[HSE06-D3(BJ)//r2SCAN+rVV10] amorphous HfO2 with 6.7×10¹⁴ F atoms/cm², reaction HfBr3* + F* → Hf vacancy + HfFBr3(g) at a top Hf atom (originally bonded to 5 F and 1 O), in-plane supercell area: 1.19 nm2 (remark: not checked against measurements; a state may be metastable; one patch of a glass that a learned potential made; the surface is metastable, as it has a lower form): energy required for desorption of the etch product = 4.18 eV
[rev-vdW-DF2//r2SCAN+rVV10] a-HfOF2, reaction Hf(hfac)2* + 2 F* → Hf vacancy + HfF2(hfac)2(g) at a top Hf atom (originally bonded to 6 F), in-plane supercell area: 1.39 nm2 (remark: not checked against measurements; a state may be metastable; crowded by its periodic images; one site of one small amorphous model): energy required for desorption of the etch product = 2.22 eV